Calculated properties

Crystal	Symmetry	Functional	Result
BaLi₂Te₂	I4/mmm	hybrid DFT (HSE06)	calculated electronic band gap 2.0 eV
Zr₅B₆H₄	R-3m	DFT (PBE)	calculated density 5.93 g/cm^3; E_compound − E_competing phases 9 meV/atom; E_coh per atom 6.00 eV/atom; DOS(EF) 0.12 per eV per atom